Simulation summary

When a ferroelectric o-phase (Pca21) Hf0.5Zr0.5O2 (001) layer between two grounded Ti-terminated TiN (111) contacts (8 cation planes thick, ordered alloy, rock-salt TiN strained to fit the film, single domain, polarization counted from cubic fluorite, with Si in place of all the outermost cations at its top interface, at the top electrode) is calculated with PBEsol on r2SCAN+rVV10 geometries (remark: the same calculation in r2SCAN+rVV10 missed its lab check; an interface reacted; includes any change in the interface's bonding), the electron barrier change ΔΦ_n upon polarization switching (away from the electrode minus toward it) is 1.05 eV.